Task: estimate the r2SCAN result for Ge2HfSi3N8 (Pm) (remark: doubtful: it includes the strain energy of another functional's geometry).
Answer: energy of mixing from GeSi2N4 and GeHf2N4 in the Pm structure 81.49 meV/atom